Simulation summary

Cs$_3$Fr$_3$H$_2$Br$_4$ (C2/m) was studied in DFT (r2SCAN), where its atomic volume equals 44.9 Å³/atom.
Within DFT (PBEsol), RbK2H2F (I4/mmm) (-0.75% biaxial strain in the (001) plane) is found to have an atomic volume of 21.6 Å³/atom.